DFT results

[DFT (PBEsol)] Ca2Br3Cl (space group Pm): average distance from Br to its 3 nearest neighbors = 2.873 Å, average distance from Cl to its 3 nearest neighbors = 2.735 Å